Simulation summary

Ni4Te3SO4 (I4mm)
functional: DFT-r2SCAN
remark: doubtful: it includes the strain energy of another functional's geometry
E_mix (ref. NiTeO and NiSO, both P4/nmm): -58.18 meV atom⁻¹

Ba2InGaO5 (Ima2)
functional: WC
calculated maximum gap around the Fermi energy: 1.600 eV
calculated highest occupied to lowest unoccupied eigenvalue gap: 1.600 eV

K2AgVSe4 (Fddd), Cl_Se center, substituted fraction x = 1/16
functional: HISS
calculated maximum gap around the Fermi energy: 2.288 eV
calculated highest occupied to lowest unoccupied eigenvalue gap: 2.288 eV
net magnetic moment of the simulation cell (spin only): 1 μ_B
maximum site-projected spin moment: 1.113 μ_B

FePt2 (I4/mmm)
functional: DFT-HSE06
DOS within ~0.2 eV of E_F: 0.403 states/eV per atom
spin polarisation of the electronic states near the Fermi level: -35.97 %
maximum site-projected spin moment: 3.533 μ_B

CoCu2Al2 (I4/mmm)
functional: PBEsol+DMFT
largest persistent d-electron local moment in the paramagnet: 1.248 μ_B
max. d-shell μ_inst: 1.690 μ_B
effective mass enhancement: 3.646

Zr4Nb4Ni (I4/mmm)
functional: DFT-HSE06
remark: doubtful: the cell and its end members may not have kept one structure
E_mix (ref. Zr8Ni and Nb8Ni, both I4/mmm): 142.7 meV atom⁻¹

α-quartz germanium dioxide, Ni_Ge center, Ni doping level: 16.7%
functional: DFT-PBEsol
net magnetic moment of the simulation cell (spin only): 4 μ_B
maximum site-projected spin moment: 1.967 μ_B

LaH2Cl, Va_Cl^× center in a sheet, 72-atom cell, chemical potentials of the pure elements
functional: DFT-PBEsol
formation energy E_f: 4.16 eV